Calculated properties

Cd$_{2}$STe (space group P3m1) by PBEsol => c$_{44}$ 11.96 GPa, Hill-averaged Poisson ratio 0.370, longitudinal sound speed in the polycrystalline material 3.507 km/s, transverse acoustic velocity v$_{T}$ in polycrystalline form 1.592 km/s, θ$_{D}$ from the mean sound velocity 173.8 K
CCo$_{2}$FeSn (space group P4/mmm), +3.38% [001]/[110] shear strain by revTPSS => DOS near E$_{F}$ (about ±0.2 eV) 0.477 states/eV per atom, spin polarization P close to the Fermi level 11.39 %, highest spin magnetic moment among all atomic sites 1.499 Bohr magnetons
AlCoCuW (space group P4mm) by r2SCAN => a-axis lattice constant 2.797 Å, cell length c 6.470 Å, theoretical density 10.93 g cm⁻³, avg. NN distance r$_{NN}$ 2.464 Å, shortest Cu–neighbor distance in the first coordination shell 2.474 Å, largest Cu–ligand distance in the first coordination shell 2.805 Å
Cr$_{2}$Mn$_{4}$VW (space group R$\bar{3}$m), (0001) in-plane biaxial strain of +0.75% by LDA+SOC => DOS near E$_{F}$ (about ±0.2 eV) 1.388 states/eV per atom
Hf4S5TeSe2 (space group Cm) by PET-MAD-S 1.6 (machine-learned potential) => arithmetic mean of the Voigt and Reuss shear moduli 28.18 GPa, isotropic Young's modulus in the Voigt–Reuss–Hill (VRH) scheme 69.95 GPa
PPbS$_{3}$, nanosheet, at the lattice parameters of SnPS$_{3}$ by optB86b-vdW => computed direct band gap 2.212 eV
ZrNCl (space group R-3m), -3% biaxial strain in the (0001) plane by r2SCAN => conduction-band effective mass 0.74 m₀
Sn2S3Se (space group P3m1) by r²SCAN+D3(BJ) => computed direct band gap 1.485 eV
Cl$_{8}$HfZr (space group P2), (100) in-plane biaxial strain of +2% by MACE-MPA-0+D3(BJ) (machine-learned potential) => strain-induced change in total energy 1.567 meV per atom, average in-plane stress (tensile positive) 0.407 GPa
YSc2N3 (space group P-3m1) by PET-MAD-S 1.6 (machine-learned potential) => heat of formation -2.10 eV per atom
HfN$_{3}$VZr (space group P3m1), +6.75% [11$\bar{2}$0]/[0001] shear strain by LDA (remark: doubtful) => DOS near E$_{F}$ (about ±0.2 eV) 0.508 states/eV per atom
Bi$_{3}$Li$_{2}$NaS$_{6}$ (space group C2/m), (010) in-plane biaxial strain of +3%, no out-of-plane cell relaxation by PBE (remark: without LO-TO splitting) => highest phonon wavenumber at q = 0 (without LO–TO splitting) 244 1/cm
HfTa2O6 (space group P-3m1) by r2SCAN => DOS near E$_{F}$ (about ±0.2 eV) 0.266 states/eV per atom
Pd2Ni3 (space group C2/m), no spin by PBE (remark: doubtful) => DOS near E$_{F}$ (about ±0.4 eV) 2.029 states/eV per atom
h-BN (space group P63/mmc), +2% uniaxial strain along [1-100] by LDA => conduction-band effective mass 0.50 m₀
PtPdAu2 (space group P2/m) by revPBE (remark: doubtful) => DOS near E$_{F}$ (about ±0.4 eV) 0.630 states/eV per atom